Computed values

tetragonal PtRh<sub>2</sub> [I4/mmm, no. 139]; PBEsol; enthalpy of formation: -0.02 eV/atom
Sc7AlN8 [P4/mmm]; PET-OMAD-S (machine-learned potential); enthalpy of formation: -1.97 eV/atom
orthorhombic Co<sub>2</sub>Fe<sub>2</sub>MnSc [Imm2, no. 44]; MACE-MPA-0 (machine-learned potential); enthalpy of formation: -0.13 eV/atom
monoclinic Bi<sub>3</sub>SSe<sub>2</sub>Te<sub>3</sub>Tl<sub>3</sub> [Cm, no. 8]; HSE06; enthalpy of formation: -0.39 eV/atom